Pt3MoSe6Te2 (space group Pmm2) by PET-MAD-S 1.6 (machine-learned potential) (remark: doubtful: it includes the strain energy of another functional's geometry) → energy of formation -0.13 eV/atom
ZrNiGe4 (space group P4/mmm), -1% biaxial strain parallel to (001) by rMS-RPBEl → density of states within about 0.2 eV of the Fermi level 0.420 states/eV per atom